[HSE06-D3(BJ)//r2SCAN+rVV10] H-terminated Ge(100)-(2×1) (one H per dimer atom), etch step (*Ge)2GeF2 + HF(g) + NH3(g) → (*Ge)GeF3 + *GeH + NH3(g) (HF breaking the Ge-Ge back bond, with NH3 as the proton's relay; once the site has reacted with 1 HF), lateral cell size: 1.28 nm² (remark: not checked against measurements): co-adsorption energy of both molecules before reaction (negative if bound) = -1.09 eV, reaction energy (from the separated reactants to the separated products) = 0.06 eV, reaction energy (from the separated reactants to the adsorbed products, before desorption) = -0.23 eV, desorption energy of the gaseous product = 0.30 eV
[HSE06-D3(BJ)//r2SCAN+rVV10 with a CCSD(T) cluster correction] SiO2 (amorphous, F coverage 4.1 nm⁻²), etch step (*O)SiF3 + HF(g) + H2O(g) → *OH + H2O(g) + SiF4(g) (HF breaking the last Si-O back bond, with H2O as the proton's relay; once the site has reacted with 2 HF), reacting Si initially has nearest neighbors F at 1.56, 1.57 and 1.57 Å and O at 1.60 Å and loses its bond to the one at 1.60 Å, 1.45 nm² cell (remark: not checked against measurements; one patch of a glass that a learned potential made; one site of one small amorphous model; the surface is metastable, as it has a lower form): co-adsorption energy of both molecules before reaction (negative if bound) = -0.99 eV, reaction energy (from the separated reactants to the separated products) = 0.03 eV, reaction energy (from the separated reactants to the adsorbed products, before desorption) = -0.79 eV, desorption energy of both gaseous products = 0.82 eV
[HSE06-D3(BJ)//r2SCAN+rVV10 with a ωB97M-V cluster correction] β-Si3N4(0001) functionalized with 6.0 NH2 and 6.0 NH per square nanometer, reaction N-Zr(NEtMe)3* + NH3 + NH3 → N-Zr(NH2)(NEtMe)2* + HNEtMe + NH3 (co-reactant's ligand exchange; following N-H* + Zr(NEtMe)4 → N-Zr(NEtMe)3* + HNEtMe; the grafted Zr is bonded to one NH and one NH2 of the surface), computational cell spanning 1.50 nm^2 (remark: not checked against measurements; includes a rearrangement of the surface): co-adsorption energy of both molecules before reaction (negative if bound) = -0.99 eV
[rev-vdW-DF2//r2SCAN+rVV10] GaN(10-10) surface with one NH2 on every surface Ga atom and one H on every surface N atom, etch step *Ga + *NH + HF(g) + NH3(g) → *Ga-F + *NH-H + NH3(g) (HF splitting its H-F bond over Ga and NH, with NH3 as the proton's relay), lateral cell size: 0.99 nm² (remark: not checked against measurements): co-adsorption energy of both molecules before reaction (negative if bound) = -1.06 eV
[rev-vdW-DF2//r2SCAN+rVV10] fluorinated bixbyite In2O3(111), with 10.1 F per nm², etch step *InF3 + *O + HF(g) + H2O(g) → *InF3-F + *O-H + H2O(g) (HF splitting its H-F bond over InF3 and O, with H2O as the proton's relay), at a site with one In that starts bonded to O at 2.09, O at 2.17, O at 2.29, F at 2.11, F at 2.16 and F at 2.24 Å, 1.78 nm² cell (remark: not checked against measurements; the surface has many forms, and lower ones may exist): co-adsorption energy of both molecules before reaction (negative if bound) = -1.74 eV
[HSE06-D3(BJ)//r2SCAN+rVV10] a-Ta2O5 with 4.7 surface OH sites per nm², etch step *Ta + *OH + HF(g) + HF(g) → *Ta-F + HF(g) + H2O(g) (HF turning OH into H2O, with a second HF as the proton's relay), at a site with one Ta that starts bonded to O at 1.88, O at 1.89, O at 1.90, O at 1.91 and O at 2.05 Å, 1.27 nm² cell (remark: not checked against measurements; one patch of a glass that a learned potential made; the surface is metastable, as it has a lower form): co-adsorption energy of both molecules before reaction (negative if bound) = -1.35 eV, reaction energy (from the separated reactants to the separated products) = -0.37 eV, reaction energy (from the separated reactants to the separated products, at the best site found) = -0.52 eV, reaction energy (from the separated reactants to the adsorbed products, before desorption) = -1.54 eV, desorption energy of both gaseous products = 1.17 eV
[HSE06-D3(BJ)//r2SCAN+rVV10] fluorinated wurtzite ZnO(0001) with 5.6 bridging F per nm², etch step *ZnF + *O + HF(g) + H2O(g) → *ZnF-F + *O-H + H2O(g), where F is shared with Zn and Zn (HF splitting its H-F bond over ZnF and O, with H2O as the proton's relay), before the step, one O at the site has bonded Zn neighbors at 1.94, 2.01, 2.04 and 2.05 Å, simulation cell area 1.08 nm² (remark: not checked against measurements; the polar slab has an unscreened field): co-adsorption energy of both molecules before reaction (negative if bound) = -2.05 eV, reaction energy (from the separated reactants to the separated products) = -0.81 eV, reaction energy (from the separated reactants to the adsorbed products, before desorption) = -1.65 eV, desorption energy of the gaseous product = 0.84 eV
[r2SCAN+rVV10] Si(111), with one H on each top Si atom, etch step (*Si)3Si(OH) + H2O(g) + NH3(g) → (*Si)2Si(OH)2 + *SiH + NH3(g) (H2O breaking the Si-Si back bond, with NH3 as the proton's relay), 1.15 nm² cell (remark: not checked against measurements): co-adsorption energy of both molecules before reaction (negative if bound) = -1.00 eV, reaction energy (from the separated reactants to the separated products) = -0.19 eV, reaction energy (from the separated reactants to the adsorbed products, before desorption) = -0.40 eV, desorption energy of the gaseous product = 0.21 eV
[rev-vdW-DF2//r2SCAN+rVV10] zinc-blende ZnS(110), with one H2S for each top Zn, a third of them split into SH and H, etch step *Zn + *SH + HCl(g) + H2O(g) → *Zn-Cl + H2O(g) + H2S(g) (HCl turning SH into H2S, with H2O as the proton's relay), 1.22 nm² cell (remark: not checked against measurements; the reference surface relaxed to a lower form): co-adsorption energy of both molecules before reaction (negative if bound) = -0.68 eV, reaction energy (from the separated reactants to the separated products) = -0.35 eV, reaction energy (from the separated reactants to the separated products, at the best site found) = -0.36 eV, reaction energy (from the separated reactants to the adsorbed products, before desorption) = -0.30 eV
[rev-vdW-DF2//r2SCAN+rVV10] Si0.5Ge0.5(100)-(2×1), with one H on each dimer atom, etch step (*Ge)2(*GeH)SiF + HF(g) + H2O(g) → (*Ge)(*GeH)SiF2 + *GeH + H2O(g) (HF breaking the Si-Ge back bond, with H2O as the proton's relay), at the Si that starts bonded to F at 1.61, Ge at 2.38, Ge at 2.39 and Ge at 2.45 Å, whose 2.39 Å bond breaks, 1.22 nm² cell (remark: not checked against measurements; one random arrangement of the alloy): co-adsorption energy of both molecules before reaction (negative if bound) = -0.85 eV, reaction energy (from the separated reactants to the separated products) = -0.70 eV, reaction energy (from the separated reactants to the adsorbed products, before desorption) = -1.02 eV, desorption energy of the gaseous product = 0.31 eV